Calculated properties

Cs₃K(TeO₃)₂ (#150) by r2SCAN+rVV10 => formation energy -1.68 eV atom⁻¹
Mg₃BN₃ (#123) by r2SCAN meta-GGA => formation energy -1.00 eV atom⁻¹
Tl₂Si₄O₉ (#176) by r2SCAN+rVV10 => formation energy -2.61 eV atom⁻¹
Mn₃AlN (#221) by r2SCAN+rVV10 => formation energy -0.45 eV atom⁻¹